molybdenum (Im-3m), brittle cleavage along a (100) sheet of Cr solutes occupying Mo lattice sites, 1 Cr per 4 primitive in-plane unit cells (planar density 2.52 × 10¹⁴ cm⁻²), electrically neutral cell, fracture plane between layers initially 1.58 Å apart by PBEsol on rescaled r2SCAN geometries (remark: not checked against measurements; may be of another magnetic state) -> W_sep(with Cr) − W_sep(pure) per Cr atom for rigid cleavage -0.50 eV, ideal cleavage strength (rigid separation, estimated at the opening where the r2SCAN stress peaks) 42.1 GPa, estimated change in peak cohesive stress (σ_max − σ_max,pure)/σ_max,pure at the r2SCAN peak-traction opening -0.2 %